compound & space group & theory & result \\
\hline
tetragonal zinc indium antimonide ZnIn$_4$Sb$_5$ & I$\bar{4}$ & PBEsol, fully quasi-harmonic & direction-averaged CLTE (PBEsol, full QHA, T = 300 K) 6.1 ppm/K \\
rhombohedral MgCd$_2$TeO$_6$ & R3 & HSE & calculated bandgap 3.2 eV \\